DFT results

WC gives an In-on-Cd substitution (In_Cd) (site 2 of 5) in Cd5SSe4 (Cm) (on 1 of 15 sublattice sites) (remark: doubtful: the moment doesn't fit the electron count, so bands are partly filled on this k-mesh) a calculated width of the largest electronic gap close to EF of 0.352 eV and a calculated occupied-unoccupied gap of 0.000 eV.

DFT-LDA predicts that Ti2HfCN2 (P-3m1) has a unit-cell parameter a of 3.067 Å and a c of 7.411 Å.